Computed values

r²SCAN predicts that Mn on Al's site at the superlattice intrinsic stacking fault on (111) in Al3Sc (Pm-3m) (with a shift of 1/3[-1-12]) has a μ(Mn) at the nearest site to the fault plane of 3.58 μ_B and a magnetic moment of Mn far from the fault of 3.67 μ_B. optB86b-vdW on r2SCAN geometries predicts that Mn migration by the vacancy mechanism in TaSi2 (P6222) (on Ta's site, paired with a vacancy of Ta) has a local magnetic moment on Mn in the transition state of 1.22 μ_B. RPBE on rescaled PBEsol geometries predicts that the Mn impurity on the (111) surface of cubic copper (Cu) (Fm-3m) (substitutional Mn on a first-layer Cu site at the terrace center, unreconstructed (557) with {100}-microfaceted (A) steps, terrace width 12.4 Å, Mn spacing 7.6 Å parallel to the step) has a Mn magnetic moment of 4.0 μ_B. r²SCAN gives Mn substituting for Ru at the (110) antiphase boundary in cubic ruthenium aluminide (RuAl) (Pm-3m) (1/2[1-11] shift, after a sideways translation away from the ideal geometry) a μ(Mn) at the nearest site to the fault plane of 3.42 μ_B and a magnetic moment of Mn far from the fault of 3.42 μ_B. r²SCAN predicts that the Mn-Mn pair (Mn on Co's site) in Co (Fm-3m) (108-site supercell, 4.98 Å apart, on lattice sites 4.97 Å apart, sharing 1 host neighbour, parallel moments) has a Mn magnetic moment of 3.43 μ_B. r²SCAN predicts that Mn_i diffusion in hexagonal titanium (Ti) (P63/mmc) has a μ(Mn) in the lowest-energy state of 0.0 μ_B, a defect relaxation volume in the ground state of 13.1 Å3 and a shortest Mn–Ti interatomic distance in the most stable configuration of 2.05 Å. PBEsol on r2SCAN geometries gives Mn_i diffusion in hexagonal tungsten carbide (WC) (P-6m2) a local magnetic moment on Mn in the transition state of 0.0 μ_B. r²SCAN gives Mn substituting for Al at the (110) antiphase boundary in cubic rhodium aluminide (RhAl) (Pm-3m) (1/2[1-11] shift, after a sideways translation away from the ideal geometry) a μ(Mn) at the nearest site to the fault plane of 3.85 μ_B and a magnetic moment of Mn far from the fault of 3.90 μ_B.